DFT results

Within PBEsol on rescaled r²SCAN geometries, nitrogen trapped by the molybdenum vacancy in MoP (space group P-6m2, No. 187) (remark: not checked against measurements) is found to have a log₁₀ c_v for 50% N trapping at 100 °C (c_v in vacancies per host atom) of -17.8, a log₁₀ c_v for 50% N trapping at 400 °C (c_v in vacancies per host atom) of -10.1 and a log₁₀ c_v for 50% N trapping at 800 °C (c_v in vacancies per host atom) of -6.6.